First-principles data

GdTaRu2 in Fm-3m
functional: r2SCAN
bulk modulus: 185 GPa

TlLaSiO4 in P212121
functional: r2SCAN
bulk modulus: 102 GPa

MnNb3Se6 in P6322
functional: r2SCAN
bulk modulus: 66 GPa

Mg4PtCu in I422
functional: r2SCAN
bulk modulus: 73 GPa